* CoGa<sub>12</sub>U<sub>4</sub> [Im-3m, No. 229]: r2SCAN net spin moment 0.00 μ_B/atom